Simulation summary

Cs2TaBr2Cl4 in I4/mmm by r2SCAN+rVV10 → Cs-site V_zz 2.12 ×10²¹ V/m², asymmetry parameter η of the Cs EFG tensor 0.78, modulus of the cesium nuclear quadrupole coupling e²Qq/h 0.176 MHz, highest nuclear quadrupole resonance frequency of cesium 0.035 MHz, Ta-site V_zz 21.6 ×10²¹ V/m², asymmetry parameter η of the Ta EFG tensor 0.67
Rh3BiTe in Pmc21 by r²SCAN → R(450 nm) 52 %, R(550 nm) 57 %, R(633 nm) 58 %, R(650 nm) 58 %
RhS2O6F2 in P-1, No. 2 by r2SCAN+rVV10 → mean local plus induced spin moment per Rh atom 1 μ_B
V8Pt in I4/mmm, No. 139 by r²SCAN → bare plasma frequency ω_pl 4.60 eV, Fermi-surface rms average of v_F 3.35 ×10⁵ m/s, electrical resistivity times electron MFP 8.38 ×10⁻¹⁶ Ω m², plasma frequency along the direction where it is lowest 4.04 eV, maximum plasma frequency 5.57 eV, ρ × λ (best axis) 5.49 ×10⁻¹⁶ Ω m²
NaBi3O4I2 in Amm2, No. 38 by r2SCAN shifted to the HSE06 gap+SOC → long-wavelength refractive index 2.46, optical dielectric constant 6.07, refractive index n (λ = 589 nm) 2.71, double refraction at long wavelengths 0.187, refractive-index anisotropy at 589 nm 0.295, optical absorption edge at 1 μm⁻¹ (direct transitions only) 2.27 eV
Sn3(PO4)F3 in R3, No. 146 by r2SCAN+SOC → spin splitting of the valence band 2 meV, spin-splitting energy ΔE (CB) 52 meV
Ba3MnN4 in Pbca, No. 61 by r²SCAN → Mn-site V_zz -1.37 ×10²¹ V/m², asymmetry parameter η of the Mn EFG tensor 0.30, modulus of the manganese nuclear quadrupole coupling e²Qq/h 10.9 MHz, highest nuclear quadrupole resonance frequency of manganese 3.21 MHz
AgRuTeO6 in P-31c, No. 163 by r²SCAN → mean Bader atomic volume of silver 17.5 Å^3, mean Bader atomic volume of ruthenium 10.2 Å^3, mean Bader atomic volume of tellurium 9.0 Å^3, mean Bader atomic volume of oxygen 13.3 Å^3